ωB97M-V//PBE0-D3(BJ) gives the gas-phase reaction Zr(NMe2)3(OSiH3) → Zr(NMe2)2(OSiH3) + NMe2 (remark: not checked against measurements) a bond dissociation enthalpy at 298 K of 368.6 kJ/mol, a Gibbs energy of reaction at 298 K and 1 bar of 311 kJ/mol, a Gibbs energy of reaction at 500 K and 1 bar of 270 kJ/mol and a Gibbs energy of reaction at 700 K and 1 bar of 231 kJ/mol. ωB97M(2)//PBE0-D3(BJ) predicts that the gas-phase reaction Fe(CO)4(SMe2) → Fe(CO)3(SMe2) + CO (remark: this method missed its lab check; far from the other functionals; a ground state's spin is unsure) has a bond dissociation enthalpy at 298 K of 246.3 kJ/mol. CCSD(T)//PBE0-D3(BJ) predicts that the gas-phase reaction SbF3 → SbF2 + F has a bond dissociation enthalpy at 298 K of 481.8 kJ/mol. ωB97M-V//PBE0-D3(BJ) predicts that the gas-phase reaction Ga(NEtMe)3 → Ga(NEtMe)2 + NEtMe (remark: not checked against measurements) has a bond dissociation enthalpy at 298 K of 306.6 kJ/mol, a Gibbs energy of reaction at 298 K and 1 bar of 244 kJ/mol, a Gibbs energy of reaction at 500 K and 1 bar of 201 kJ/mol and a Gibbs energy of reaction at 700 K and 1 bar of 158 kJ/mol. ωB97M-V//PBE0-D3(BJ) predicts that the gas-phase reaction AlMe(OH)2 → AlMe(OH) + OH (remark: not checked against measurements) has a bond dissociation enthalpy at 298 K of 545.3 kJ/mol, a Gibbs energy of reaction at 298 K and 1 bar of 499 kJ/mol, a Gibbs energy of reaction at 500 K and 1 bar of 468 kJ/mol and a Gibbs energy of reaction at 700 K and 1 bar of 437 kJ/mol. CCSD(T)//PBE0-D3(BJ) gives the gas-phase reaction InBr3(NH3) → InBr3 + NH3 a bond dissociation enthalpy at 298 K of 111.9 kJ/mol. r²SCAN-D4//PBE0-D3(BJ) predicts that the gas-phase reaction As(NHtBu)3 → As(NHtBu)2 + NHtBu (remark: not checked against measurements) has a bond dissociation enthalpy at 298 K of 245.2 kJ/mol. r²SCAN-D4//PBE0-D3(BJ) predicts that the gas-phase reaction SiMe3(OPh) → SiMe3 + OPh (remark: not checked against measurements) has a bond dissociation enthalpy at 298 K of 392.9 kJ/mol. CCSD(T)//PBE0-D3(BJ) gives the gas-phase reaction Ti(vinyl)(NMe2)3 → Ti(NMe2)3 + vinyl (remark: not checked against measurements) a bond dissociation enthalpy at 298 K of 325.4 kJ/mol. ωB97M(2)//PBE0-D3(BJ) gives the gas-phase reaction ZnH(iPr) → ZnH + iPr (remark: the same calculation in ωB97M-V missed its lab check) a bond dissociation enthalpy at 298 K of 269.0 kJ/mol. ωB97M(2)//PBE0-D3(BJ) predicts that the gas-phase reaction InH2(NMe2) → InH(NMe2) + H (remark: not checked against measurements) has a bond dissociation enthalpy at 298 K of 303.4 kJ/mol. ωB97M(2)//PBE0-D3(BJ) gives the gas-phase reaction Y(NMe2)3 → Y(NMe2)2 + NMe2 (remark: not checked against measurements) a bond dissociation enthalpy at 298 K of 338.2 kJ/mol. r²SCAN-D4//PBE0-D3(BJ) gives the gas-phase reaction GeCl4(PMe3) → GeCl4 + PMe3 (remark: not checked against measurements) a bond dissociation enthalpy at 298 K of 44.2 kJ/mol. PBE0-D3(BJ) gives the gas-phase reaction InHEt2 → InHEt + Et (remark: not checked against measurements) a bond dissociation enthalpy at 298 K of 230.3 kJ/mol and a reaction entropy at 298 K and 1 bar of 183 J/(mol K). PBE0-D3(BJ) gives the gas-phase reaction Si(NMe2)(OH)3 → Si(NMe2)(OH)2 + OH (remark: not checked against measurements) a bond dissociation enthalpy at 298 K of 538.9 kJ/mol and a reaction entropy at 298 K and 1 bar of 156 J/(mol K). PBE0-D3(BJ) predicts that the gas-phase reaction GeH3(OiPr) → GeH3 + OiPr (remark: not checked against measurements) has a bond dissociation enthalpy at 298 K of 348.1 kJ/mol and a reaction entropy at 298 K and 1 bar of 162 J/(mol K).